{"compound": "otherwise hydrogen-terminated Si(110) surface", "system": "band of the torsion of SiH bonded to Si (mixed with the bend of H bonded to two Si; one mode per cell) at the reacting site after the step SiH2CH3* → SiH* + CH4(g) (at two bonded surface atoms (Si-SiH2CH3 and Si-H)), cell area 1.3 nm²", "method": "r2SCAN+rVV10", "remark": "the product may have lower forms", "ν̃_harm [1/cm]": 518, "harmonic frequency of the deuterated isotopologue (D replacing H) [1/cm]": 382}